When Ba$_{2}$Eu$_{2}$SbAsO [#107] is calculated with HSE06, the calculated band gap is 0.2 eV.
When MgGaAlTeSe3 [P1] is calculated with r²SCAN+rVV10, the nearest neighbours (Al–Se) is 2.40 Å, the nearest neighbours (Ga–Se) is 2.42 Å, the nearest neighbours (Mg–Se) is 2.58 Å and the nearest neighbours (Ga–Te) is 2.60 Å.
When Y$_{3}$Zn$_{2}$Al [#123] is calculated with r2SCAN, the resistivity times mean free path along worst axis is 21.6 ×10⁻¹⁶ Ω m².
When Ca$_{3}$Ni$_{4}$Cu$_{2}$ [#12] is calculated with r2SCAN, the mean Bader charge (Ca) is 1.31 e, the mean Bader charge (Ni) is -0.72 e and the mean Bader charge (Cu) is -0.54 e.
When BiSb2 [P-3m1] is calculated with r²SCAN+rVV10, the mean Bader basin volume (Bi) is 33.5 Å³ and the mean Bader basin volume (Sb) is 31.8 Å³.
We ran r2SCAN on VW$_{3}$Mo$_{2}$ [#65] and found that its states at the Fermi level per eV per atom of its element (V 3d) is 0.62, its states at the Fermi level per eV per atom of its element (W 5d) is 0.30 and its states at the Fermi level per eV per atom of its element (Mo 4d) is 0.36.
When Y$_{6}$Ge$_{2}$As$_{3}$Se [#12] is calculated with r2SCAN, the colour CIELAB (L*) is 63, the colour CIELAB (a*) is 2, the colour CIELAB (b*) is -2 and the colour CIELAB (C*) is 3.
We ran r2SCAN on ZrNbCu$_{2}$Sn$_{4}$ [#99] and found that its interband ε2 (0.5 eV) is 41, its interband ε2 (0.75 eV) is 34, its interband ε2 (1 eV) is 29, its interband ε2 (1.25 eV) is 28, its interband ε2 (1.5 eV) is 31 and its interband ε2 (2 eV) is 27.